Simulation summary

Calculations on Pd₂Si (P6̄2m) (Fe2P-type structure, in shear on (11-20) along [0001], other stresses relaxed) with r²SCAN yield a distance between the Pd-Si neighbours that the load stretches most (at 0% shear strain) of 2.651 Å, a distance between the Pd-Si neighbours that the load stretches most (at 1.4% shear strain) of 2.670 Å, a distance between the Pd-Si neighbours that the load stretches most (at 3.5% shear strain) of 2.701 Å, a distance between the Pd-Si neighbours that the load stretches most (at 7% shear strain) of 2.762 Å, a distance between the Pd-Si neighbours that the load stretches most (at 8.8% shear strain) of 2.863 Å and a distance between the Pd-Si neighbours that the load stretches most (at 10.5% shear strain) of 2.978 Å.
Calculations on the reaction MoF6* + Si* → MoF5* + SiF* on Mo(111) with optB88-vdW//rev-vdW-DF2 (remark: this method puts whole depositions too far uphill) yield a reaction energy (each species adsorbed separately) of -1.71 eV.
With PBEsol on HSE06 geometries, we obtain for the zirconium-vacancy pair (Zr_Y–v_O) in cubic Y₂O₃ (charge 0, spin 1/2, on the Y site with 6 O at a mean 2.28 Å, about C1 symmetry, nucleus: O with 4 Y at 2.26 to 2.31 Å, 5.73 Å from the atom with the most spin) an isotropic ¹⁷O hyperfine coupling a of -7.43 MHz, an axial ¹⁷O hyperfine coupling b (A∥ = a + 2b) of -1.35 MHz, a quadrupole coupling eQVzz/h of ¹⁷O of -0.73 MHz and a net spin on the atom (in its Voronoi cell) of 0.028 electrons.
Calculations on a C atom (bonded to H, O and 2 C; one of 4 alike) of intact adsorbed Ti(OiPr)4 on (0001)-oriented β-Si₃N₄ with surface concentrations of 6.0 × 10¹⁴ NH₂/cm² and 6.0 × 10¹⁴ NH/cm² (coverage 0.67 per nm²) with PBEsol ΔSCF on r2SCAN+rVV10 geometries (remark: not checked against measurements) yield a core-level C 1s binding-energy shift (relative to C bonded to H, O and 2 C in gaseous Ti(OiPr)4) of -1.35 eV.